DFT results

Crystal	Symmetry	Case	experiment	Method	Remark	Result
Sn5Sb5O17F3	P1	-	-	HSE06+D3	-	volume 13 Å³ per atom
Cd3Te2F2	P42/nmc	-	-	r2SCAN+rVV10	-	density 6.02 g/cm³; energy above competing phases 101 meV/atom; cohesive energy 2.80 eV/atom
bismuth indate	Pnma	-	-	HSE06 hybrid DFT	-	theoretical band gap 3.7 eV
VCsO2Cl2	Pnma	-	-	r2SCAN+rVV10	-	volume 24 Å³ per atom
Ca4La2Ga5Hf2Si4BO28	C2	(100) surface, against: SiC	-	r2SCAN meta-GGA	-	semilocal ionisation energy 7.17 eV; semilocal electron affinity 2.35 eV
Li2Ba3(O2)4	P-1	-	-	HSE06 hybrid DFT	-	volume 15 Å³ per atom
Pt7Si2Bi	I4/mmm	-	-	r2SCAN meta-GGA	-	density 16.55 g/cm³; energy above competing phases 44 meV/atom; cohesive energy 5.63 eV/atom; states at Fermi level 0.28 per eV per atom
Au3CuY3NaSi4(0001)	P63/mmc	-	-	GGA-PBEsol	-	surface energy 1.4 J/m²
Cu3AgO4	Pmmm	-	-	r2SCAN meta-GGA	the magnetic order is undecided	largest atomic moment 0.47 μB; magnetisation 0.00 T; size of the spin polarisation at Fermi level 0.00 %; lead of parallel spins over the best other order -14 meV per magnetic atom
Ti8C4N	R-3m	-	-	r2SCAN meta-GGA	-	volume 12 Å³ per atom
B2 PdCu	Pm-3m	(110) surface	-	r2SCAN meta-GGA	-	surface energy 1.6 J/m²
ThSc7N8	Fm-3m	-	-	r2SCAN meta-GGA	-	bulk modulus 202 GPa
NbTaHfC3	P3m1	-	-	r2SCAN meta-GGA	-	shear modulus 219 GPa; Young's modulus 528 GPa
Cd2Li5N3	R-3m	-	-	HSE06 hybrid DFT	-	theoretical band gap 0.6 eV
TaTi2SiB2	Cmcm	-	-	r2SCAN meta-GGA	-	bulk modulus 219 GPa
Ta2HfY2Ge4	P21/c	-	-	r2SCAN meta-GGA	-	mean energy of a set of vacancies 2.41 eV
SnTlV2Ti7C8	P3m1	-	-	r2SCAN meta-GGA	-	net moment 0.0 μB per atom
ThMo2O8	I4/m	-	-	r2SCAN meta-GGA	-	bulk modulus 31 GPa
HfSc3LaGeN3	Cmcm	-	-	r2SCAN meta-GGA	the magnetic order is undecided	largest atomic moment 0.08 μB; magnetisation 0.03 T; size of the spin polarisation at Fermi level 10 %
Cd2Cr3IrSe8	P4332	-	-	r2SCAN meta-GGA	-	shear modulus 29 GPa; Young's modulus 77 GPa
MoBi23As7Te24Se	Cm	-	-	r2SCAN+rVV10	the magnetic order is undecided	net moment 0.1 μB per atom
Zn2Hg2Se3S	Pc	-	-	r2SCAN+rVV10	-	volume 25 Å³ per atom
Pt2Mg	P-3m1	-	-	r2SCAN+rVV10	-	energy of formation -0.5 eV per atom
NaMn2Si2Te6	P-31c	-	-	r2SCAN meta-GGA	-	net moment 0.8 μB per atom
Au8PtSc	P4/m	-	-	r2SCAN meta-GGA	-	density 17.36 g/cm³; energy above competing phases 73 meV/atom; cohesive energy 3.98 eV/atom; states at Fermi level 0.40 per eV per atom
barium metasilicate	P212121	-	density 4.4 g/cm³	r2SCAN+rVV10	-	density 4.49 g/cm³; energy above competing phases 7 meV/atom; cohesive energy 6.39 eV/atom
Cu2BaGeSe4	P3121	-	-	r2SCAN meta-GGA	-	shear modulus 27 GPa; Young's modulus 68 GPa
TaHfSc2KN5	R3m	-	-	r2SCAN+rVV10	-	energy of formation -1.8 eV per atom
Hf5Rb4O12	P-3	-	-	r2SCAN+rVV10	-	volume 16 Å³ per atom
Ti5Ru4	P-3m1	-	-	r2SCAN meta-GGA	-	bulk modulus 208 GPa
Be2LiBO4(010)	Pc	-	-	r2SCAN meta-GGA	-	surface energy 1.1 J/m²
Nb16Ca6TlRbO32	P2	-	-	r2SCAN meta-GGA	-	volume 13 Å³ per atom